{"compound": "Si(100)-(2×1), with one F on each dimer atom", "system": "C atom (in C5H2F6O2; bonded to 3 F and C; C-F 1.33 to 1.36 Å, C-C 1.54 Å) of reacted hexafluoroacetylacetone (enol) (inserted into a surface Si-Si bond), coverage 0.85 per nm²", "method": "r2SCAN ΔSCF on r2SCAN+rVV10 geometries", "remark": "its lab check passed, but had no case like this; other products may be lower", "core-level C 1s binding energy (from the vacuum level of the adsorbate-free surface, calibrated to one measured line) [eV]": 297.78}
{"compound": "reaction cyclo[CCHCHCHCHCH]* → CHCHCHCHCHC* on Al/Ru-terminated RuAl(110)", "method": "harmonic transition-state theory on optB88-vdW//rev-vdW-DF2", "remark": "the same calculation in rev-vdW-DF2 missed its lab check on barriers", "log10 of the forward rate constant in s⁻¹ (200 °C)": 7.2, "log10 of the forward rate constant in s⁻¹ (300 °C)": 8.3, "log10 of the forward rate constant in s⁻¹ (400 °C)": 9.0, "log10 of the backward rate constant in s⁻¹ (300 °C)": 7.5}